Computed values

| Compound | Symmetry | System | Theory | N(E) within ~0.4 eV of E_F [states/eV per atom] |
|---|---|---|---|---|
| CaCuPtGe2 | I-4m2 | neutral V_Ge center, 25-atom cell | HISS | 0.316 |